Formula  Space group  System  Functional  Remark  Result
As1 Br6 Cs2 Na1  Fm$\bar{3}$m  -  DFT-PBEsol  -  computed widest DOS gap near the Fermi level E$_{F}$ 2.416 eV; computed occupied-unoccupied gap 2.416 eV
barium iron selenide (BaFe$_{2}$Se$_{4}$)  I4/m  (100) face, film thickness 11.5 Å  sX-LDA  -  total magnetic moment per atom 1.43 μ_B/atom
beryllium osmium silicide (BeOsSi)  I4mm  -  HSE03  -  computed band gap 1.02 eV
Ti-Nb-Pt compound TiNb$_{2}$Pt  P4$_{2}$/mmc  neutral niobium-on-titanium antisite, supercell size: 32 atoms, reference: pure elements  vdW-DF3-opt1  doubtful: it includes the strain energy of another functional's geometry  formation enthalpy 0.34 eV